First-principles data

Task: estimate the PBEsol with a finer k-mesh on r2SCAN+rVV10 geometries result for the Ir(110)/P21/c-ZrO2(001)/Ir(110) heterostructure in short circuit (8 cation planes, same lattice as the polar phase, twofold axis a lying along the polar phase's long axis, fcc Ir electrodes strained onto the film, abrupt monodomain) (remark: not checked against measurements).
Answer: energy measured from that of the same MIM capacitor with a polar film -41 meV per formula unit